{"formula": "adsorbate-free Ru (0001) facet", "case": "Si atom (bonded to 3 Ru of the surface) of the adsorbed product of the step SiH2* → SiH* + H* (earlier: SiH4 dissociates at its bond to H, then the fragment gives H to the face), coverage = 0.99/nm2", "xc": "r²SCAN+rVV10", "remark": "one H had left the Si atom beforehand, which the equation doesn't show; the product may have lower forms", "bond length Si-Ru (to the surface) [Å]": 2.33, "height above the adsorbate-free surface's top heavy atom [Å]": 1.7}